Calculated properties

Crystal & Space group & System & Method & Remark & Surface energy γ [J m-2] \\
\hline
SrPd2Ge2 & I4/mmm & (100) surface, 8.7 Å film & optB88-vdW & doubtful: it includes the strain energy of another functional's geometry & 1.1 \\
rock-salt InN (001) surface & - & slab thickness = 9.3 Å & PET-MAD-S 1.6 (machine-learned potential) & - & 1.0 \\